First-principles data

Formula  System  Method  Remark  Result
InGaZnO₄ quenched into the amorphous state at 270 K ps⁻¹  In atom (bonded to 5 O and 1 H; to 5 O without the defect; 1.94 Å from the defect) at interstitial H (charge -1; as H on metal; nearest metals Zn at 1.7 Å, In at 1.9 Å, Ga at 2.9 Å, In at 3.1 Å and Ga at 3.5 Å)  r2SCAN  such values missed their lab check, which had only other elements; a learned potential made the glass; usually not the lowest form at this charge; includes a lasting rearrangement of the glass  ¹¹⁵In quadrupolar coupling constant C_Q 115 MHz; electric field gradient asymmetry parameter 0.74
amorphous 10:1:1 indium-gallium-zinc oxide  In atom (bonded to 5 O; 3.20 Å from the defect) at an O vacancy holding one H (charge +1; as H on metal; the missing O was bonded to 2 In and 1 Ga; nearest metals Ga at 2.0 Å, In at 2.4 Å, In at 2.7 Å, In at 3.1 Å and In at 3.3 Å)  HSE06 on r2SCAN geometries  such values missed their lab check, which had only other elements; a learned potential made the glass  ¹¹⁵In quadrupolar coupling constant C_Q -304 MHz